bismuth tetrathiophosphate (BiPS4) (space group #125) by HSE06+D3 => calculated lowest direct bandgap 1.22 eV, calculated E_g^SOC 0.90 eV, ρ_calc 4.62 g/cm^3, energy relative to competing phases 114 meV per atom; vs measured: BiPS4 (Ibca): density = 4.18 g/cm³ (single crystal, directly measured density)
AuTeI (space group P21/c) by r²SCAN+rVV10 => heat of formation -0.13 eV per atom
Cs2Pd3Se4 (space group Fmmm) by DFT (PBE) => cell volume per atom 31.0 Å3/atom
CdGe2P2 (space group #1) by DFT (r2SCAN) => O2 mass uptake (step 1) 17.5 %